Calculated properties

crystal & symmetry & functional & result \\
\hline
Ba2CeSbO6 & C2/m, #12 & r2SCAN+U & nearest-neighbour bond length d(Sb–O) 2.00 angstrom; nearest-neighbour bond length d(Ce–O) 2.34 angstrom; nearest-neighbour bond length d(Ba–O) 2.77 angstrom \\
lithium barium phosphate (LiBaPO4) & P31c, #159 & DFT (r2SCAN) & nearest-neighbour bond length d(P–O) 1.54 angstrom; nearest-neighbour bond length d(Li–O) 1.89 angstrom; nearest-neighbour bond length d(Ba–O) 2.77 angstrom \\
zirconium diselenide (ZrSe2) & P6_3mc, #186 & r2SCAN+rVV10 & nearest-neighbour bond length d(Zr–Se) 2.69 angstrom \\
lanthanum fluorosulfide (LaSF) & P4/nmm, #129 & DFT (r2SCAN) & nearest-neighbour bond length d(La–F) 2.58 angstrom; nearest-neighbour bond length d(La–S) 2.94 angstrom \\
Ba3Rh2RuO9 & R3m, #160 & DFT (r2SCAN) & nearest-neighbour bond length d(Ru–O) 1.94 angstrom; nearest-neighbour bond length d(Rh–O) 2.00 angstrom; nearest-neighbour bond length d(Ba–O) 2.86 angstrom \\
Sc5Sb4S & I4/mmm & DFT (r2SCAN) & nearest-neighbour bond length d(Sc–S) 2.62 angstrom; nearest-neighbour bond length d(Sc–Sb) 2.83 angstrom \\
CoV2S4 & C2/m, #12 & DFT (r2SCAN) & nearest-neighbour bond length d(V–S) 2.34 angstrom; nearest-neighbour bond length d(Co–S) 2.38 angstrom \\
BaPr2PdO5 & P4/mbm, #127 & DFT (r2SCAN) & nearest-neighbour bond length d(Pd–O) 2.00 angstrom; nearest-neighbour bond length d(Pr–O) 2.34 angstrom; nearest-neighbour bond length d(Ba–O) 2.97 angstrom \\
lithium aluminum selenide (LiAlSe2) & Pna2_1, #33 & DFT (r2SCAN) & nearest-neighbour bond length d(Al–Se) 2.39 angstrom; nearest-neighbour bond length d(Li–Se) 2.54 angstrom \\
La3NS3 & Pnma, #62 & DFT (r2SCAN) & nearest-neighbour bond length d(La–N) 2.33 angstrom; nearest-neighbour bond length d(La–S) 2.89 angstrom \\
BaGa2Sb2O7 & R32 & DFT (r2SCAN) & nearest-neighbour bond length d(Ga–O) 1.79 angstrom; nearest-neighbour bond length d(Sb–O) 1.96 angstrom; nearest-neighbour bond length d(Ba–O) 2.76 angstrom \\
Ca2HfS4 & Cmmm, #65 & DFT (r2SCAN) & nearest-neighbour bond length d(Hf–S) 2.56 angstrom; nearest-neighbour bond length d(Ca–S) 2.80 angstrom \\
Sr3V2O3S4 & P6_3, #173 & DFT (r2SCAN) & nearest-neighbour bond length d(V–O) 1.69 angstrom; nearest-neighbour bond length d(V–S) 2.22 angstrom; nearest-neighbour bond length d(Sr–O) 2.52 angstrom \\
Ca6MnN5 & P63/mcm & DFT (r2SCAN) & nearest-neighbour bond length d(Mn–N) 1.77 angstrom; nearest-neighbour bond length d(Ca–N) 2.40 angstrom \\
Rb2Al2Sb2O7 & P-3m1, #164 & DFT (r2SCAN) & nearest-neighbour bond length d(Al–O) 1.71 angstrom; nearest-neighbour bond length d(Sb–O) 1.95 angstrom; nearest-neighbour bond length d(Rb–O) 3.04 angstrom \\
CeScO3 & Pnma & r2SCAN+U & nearest-neighbour bond length d(Sc–O) 2.10 angstrom; nearest-neighbour bond length d(Ce–O) 2.35 angstrom \\
RuC4O4F6 & P-1 & r2SCAN+rVV10 & nearest-neighbour bond length d(C–O) 1.24 angstrom; nearest-neighbour bond length d(C–F) 1.32 angstrom; nearest-neighbour bond length d(Ru–O) 2.05 angstrom \\
rock-salt calcium selenide & - & r2SCAN+rVV10 & nearest-neighbour bond length d(Ca–Se) 2.95 angstrom \\
Mg3B7O13Br & F-43c, #219 & DFT (r2SCAN) & nearest-neighbour bond length d(B–O) 1.43 angstrom; nearest-neighbour bond length d(Mg–O) 2.03 angstrom; nearest-neighbour bond length d(Mg–Br) 3.02 angstrom \\
As2Te3O11 & P-1, #2 & r2SCAN+rVV10 & nearest-neighbour bond length d(As–O) 1.68 angstrom; nearest-neighbour bond length d(Te–O) 1.90 angstrom \\
ν-dysprosium borate & P-1, #2 & DFT (r2SCAN) & nearest-neighbour bond length d(B–O) 1.35 angstrom; nearest-neighbour bond length d(Dy–O) 2.21 angstrom \\
Al2TiCl8 & C2/c & r2SCAN+U+rVV10 & nearest-neighbour bond length d(Al–Cl) 2.09 angstrom; nearest-neighbour bond length d(Ti–Cl) 2.57 angstrom \\
Ag6GeO4(SeO4) & I41/amd & DFT (r2SCAN) & nearest-neighbour bond length d(Se–O) 1.65 angstrom; nearest-neighbour bond length d(Ge–O) 1.76 angstrom; nearest-neighbour bond length d(Ag–O) 2.19 angstrom \\
BaFeSi4O10 & P2_12_12, #18 & r2SCAN+U & nearest-neighbour bond length d(Si–O) 1.58 angstrom; nearest-neighbour bond length d(Fe–O) 1.95 angstrom; nearest-neighbour bond length d(Ba–O) 2.74 angstrom \\
Cu2MgSiTeSe3 & Cm, #8 & DFT (r2SCAN) & nearest-neighbour bond length d(Si–Se) 2.31 angstrom; nearest-neighbour bond length d(Cu–Se) 2.42 angstrom; nearest-neighbour bond length d(Si–Te) 2.51 angstrom; nearest-neighbour bond length d(Mg–Se) 2.59 angstrom \\
Mg2TeO5 & C2/c, #15 & DFT (r2SCAN) & nearest-neighbour bond length d(Te–O) 1.88 angstrom; nearest-neighbour bond length d(Mg–O) 1.97 angstrom \\
Sr2V3O9 & Cc, #9 & r2SCAN+U & nearest-neighbour bond length d(V–O) 1.65 angstrom; nearest-neighbour bond length d(Sr–O) 2.53 angstrom \\
BaLaCrO4 & I4mm, #107 & r2SCAN+U & nearest-neighbour bond length d(Cr–O) 1.97 angstrom; nearest-neighbour bond length d(La–O) 2.44 angstrom; nearest-neighbour bond length d(Ba–O) 2.54 angstrom \\
Mg2ZnN2 & C2/m, #12 & DFT (r2SCAN) & nearest-neighbour bond length d(Zn–N) 1.90 angstrom; nearest-neighbour bond length d(Mg–N) 2.04 angstrom \\
Pd2CrO6 & P-1, #2 & r2SCAN+rVV10 & nearest-neighbour bond length d(Cr–O) 1.90 angstrom; nearest-neighbour bond length d(Pd–O) 2.00 angstrom \\
ScAlF6 & Fm-3m, #225 & DFT (r2SCAN) & nearest-neighbour bond length d(Al–F) 1.80 angstrom; nearest-neighbour bond length d(Sc–F) 2.01 angstrom \\
Sc4Ti3O12 & P1, #1 & DFT (r2SCAN) & nearest-neighbour bond length d(Ti–O) 1.86 angstrom; nearest-neighbour bond length d(Sc–O) 2.04 angstrom \\